{"formula": "Pb solute atom at the Σ9 (114) symmetric tilt grain boundary about the [1-10] axis in body-centred cubic Mo", "case": "1 solute atom per 0.84 nm²", "xc": "RPBE", "remark": "the same calculation in r2SCAN missed its lab check", "minimum segregation energy over all sites, relative to a substitutional site in bulk Mo (negative if bound) [eV]": -1.87}